## TiVO4 (space group Cmmm), (010) surface plane, 6.6 Å film
DFT (PBEsol) results
net magnetic moment μ: 0.2 μ_B/atom

## Pd5Ni (space group P-3m1), (10-10) surface plane, 9.6 Å film
r2SCAN meta-GGA results
net magnetic moment μ: 0.5 μ_B/atom

## Fe5CoNi2 (space group Cmm2), (010) surface plane, 9.6 Å film
r2SCAN meta-GGA results
net magnetic moment μ: 2.1 μ_B/atom

## RbFe2Bi2 (space group I4/mmm)
DFT (PBEsol) results
net magnetic moment μ: 0.9 μ_B/atom

## Co3Ni (space group P4/mmm), (110) surface plane, 5.2 Å film
DFT (PBEsol) results
net magnetic moment μ: 1.5 μ_B/atom

## CoFe (space group Cmmm), (100) surface, 8.3 Å film
DFT (PBEsol) results
net magnetic moment μ: 2.2 μ_B/atom

## FeBC (space group P63mc)
DFT-LDA results
net magnetic moment μ: 0.8 μ_B/atom

## niobium, (110) slab, about 9 Å thick, with Ti for the outermost Nb
DFT (PBEsol) results
net magnetic moment μ: 0.4 μ_B/atom

## V2O2ClBr (space group Pmm2), two-dimensional structure, 2 layers
LDA+U results
net magnetic moment μ: 0.7 μ_B/atom

## Fe2O3 (space group R-3c), (0001) surface, 8.9 Å film
DFT (PBE) results
net magnetic moment μ: 1.2 μ_B/atom

## MnCoPd2 (space group Pmmm), (110) surface plane, 8.9 Å film
r2SCAN meta-GGA results
net magnetic moment μ: 1.7 μ_B/atom

## L12 Fe3Pt (space group Pm-3m)
DFT (PBE) results
net magnetic moment μ: 2.1 μ_B/atom
experiment: saturation moment per atom = 2.2 μB (Cu3Au (L1_2) type, ordered, extrapolated to 0 K, magnetization)

## Gd3InN (space group Pm-3m)
DFT (PBEsol) results
net magnetic moment μ: 4.3 μ_B/atom

## Fe2Co (space group Fmmm), (001) surface, 12.1 Å film
PW91 results
net magnetic moment μ: 2.3 μ_B/atom

## K2NiF4-type Sr2VO4, (001) surface plane, 12.6 Å film
AM05 results
net magnetic moment μ: 0.1 μ_B/atom

## siderite (FeCO3) (space group R-3c)
r2SCAN meta-GGA results
net magnetic moment μ: 0.8 μ_B/atom

## B20 manganese monosilicide (space group P213), (001) surface plane, 4.5 Å film
DFT (PBEsol) results
net magnetic moment μ: 1.1 μ_B/atom

## MgMnMo2N4 (space group P-3m1), (11-20) surface plane, 5.7 Å film
r2SCAN meta-GGA results
net magnetic moment μ: 0.3 μ_B/atom

## L10 FePt (space group P4/mmm), (101) surface, 4.4 Å film
DFT (PBEsol) results
net magnetic moment μ: 1.8 μ_B/atom

## KMgNiO6I (space group P312)
HSE06 hybrid DFT results
net magnetic moment μ: 0.2 μ_B/atom

## RuCoSi2 (space group P21), (100) surface, 9.1 Å film
DFT (PBEsol) results
net magnetic moment μ: 0.0 μ_B/atom

## VNbO4 (space group Imm2)
DFT (PBEsol) results
net magnetic moment μ: 0.3 μ_B/atom

## NiAs-type chromium antimonide, (11-20) surface plane, 4.0 Å film
DFT (PBE) results
net magnetic moment μ: 1.5 μ_B/atom

## FeAl (space group Pm-3m), (110) surface, 4.1 Å film
DFT-LDA results
net magnetic moment μ: 1.1 μ_B/atom